{"formula": "m-HfO2 (001) slab in vacuum (P21/c, 4 cation layers)", "case": "bare", "xc": "HSE06 on r2SCAN+rVV10 geometries", "remark": "this method missed its lab check; the k-mesh can miss a band edge", "ionisation energy (from the bulk band edge, mean of both faces) [eV]": 8.52}
{"formula": "free-standing (111) slab of polar orthorhombic (Pca21) Hf0.5Zr0.5O2 with 5 cation layers", "case": "polar axis c, Hf and Zr in alternate planes, with 2 × (O replaced by 2 F) on each face per 45 Å² cell", "xc": "r2SCAN+rVV10", "remark": "not checked against measurements; the k-mesh can miss a band edge", "ionisation energy (polarization's positive face) [eV]": 5.95, "ionisation energy (polarization's negative face) [eV]": 9.11, "electron affinity (polarization's positive face) [eV]": 2.94, "electron affinity (polarization's negative face) [eV]": 6.10, "calculated band gap (counting any surface states) [eV]": 3.01}
{"formula": "free-standing (111) slab of polar orthorhombic (Pca21) ZrO2 with 5 cation layers", "case": "polar axis c, with 1 H2O taken up on each face per 46 Å² cell", "xc": "r2SCAN+rVV10", "remark": "the same calculation in HSE06 missed its lab check; it may have no barrier to the lower form; sensitive to the arrangement of H; only metastable; the k-mesh can miss a band edge", "ionisation energy (from the bulk band edge, polarization's positive face) [eV]": 6.46, "ionisation energy (from the bulk band edge, polarization's negative face) [eV]": 8.01}